Computed values

compound & space group & system & functional & result \\
\hline
LaSc5O9 & Cm & -2.4% uniaxial strain along [010], other dimensions held & CAM-B3LYP+SOC & calculated band gap 7.86 eV \\
monoclinic Ag$_2$B$_2$TeS$_2$Se & C2 & - & LDA & electron effective mass 0.31 electron masses \\